Simulation summary

At the GLLB-SC level, the (110) surface of 3C-SiC (F-43m) (9.3 Å film, hydrogen-capped) shows a calculated smallest direct gap of 3.476 eV. Measurements on bulk SiC (cubic, F-43m) find a smallest direct gap of 6.0 eV (300 K).
According to DFT-LDA, CSi5 (C2/m) (remark: doubtful: it includes the strain energy of another functional's geometry) has a formation energy of 0.43 eV/atom.
According to DFT (PBE), β-zinc diphosphide(001) surface (P2₁/c, No. 14) (7.4 Å film) has a mean distance to the nearest neighbour of 2.212 Å, a distance between the film's outermost nuclei of 6.393 Å and a shortest distance between two atoms of 2.089 Å.
According to DFT (PBE), M-yttrium tantalate (C2/c, No. 15) has a highest zone-centre vibration of the computed cell of 792.6 cm⁻¹.
At the rev-vdW-DF2 level, a free-standing 2D crystal of GeBi₂Te₄ (R3m, No. 160) (1 layer) shows a formation energy of -0.12 eV/atom.
At the PET-OMat-S (machine-learned potential) level, TiMnSi₂ (Pmn2₁, No. 31) shows a shear modulus (Hill average) of 80.95 GPa and a Young's modulus (Hill average) of 205.4 GPa.
According to r2SCAN+D3(BJ)-ATM, ordered Mg₀.₂₅Zn₀.₇₅S₀.₅Se₀.₅(112̄0) surface (P3m1, No. 156) (10.0 Å film) has an electron affinity of 3.46 eV.
At the DFT (PBEsol) level, ordered In₀.₅Ga₀.₅As₀.₅Sb₀.₅(112̄0) surface (P3m1, No. 156) (8.6 Å film) shows a calculated band gap of 1.05 eV.
At the DFT (PBEsol) level, AgCuAl₂(110) surface (P4mm, No. 99) (7.9 Å film) shows a density of states within about 0.2 eV of the Fermi level of 0.385 states/eV per atom.
At the DFT (PBEsol) level, Co₃Ge₂Se₂ (R3̄m, No. 166) shows a lattice constant a of 5.142 Å, a lattice constant c of 13.06 Å, a density of 7.994 g/cm³, a mean distance to the nearest neighbour of 2.343 Å and a mean distance from Se to its 3 nearest neighbours of 2.239 Å.
According to DFT (PBE), LiMg₂Sn (Cm, No. 8) has a density of states within about 0.2 eV of the Fermi level of 0.329 states/eV per atom and a mean Fermi velocity of 9.018 10⁵ m/s.
At the DFT-LDA level, a N dopant on an O site (site 4 of 4) in zinc metasilicate (Imm2, No. 44) (8.33% N) shows a net spin moment of the cell of 0.999 μB and a largest spin moment on one atom of 0.449 μB.
According to optB88-vdW, NbMoS₂Se₂ (P3m1, No. 156) has a density of states within about 0.4 eV of the Fermi level of 0.426 states/eV per atom.
According to SevenNet-0+D3(BJ) (machine-learned potential), a neutral H interstitial in rock-salt NaF (Fm-3m) (32-atom cell, F-rich) has a formation energy of 2.62 eV.
At the DFT (PBEsol) level, GaAlInP₃(112̄0) surface (P3m1, No. 156) (9.9 Å film) shows an ionization energy of 5.40 eV.
At the DFT-LDA level, a neutral Se interstitial in Na3AlGeSe (Cc) (24-atom cell, from the pure elements) (remark: doubtful: it includes the strain energy of another functional's geometry) shows a formation energy of -1.43 eV.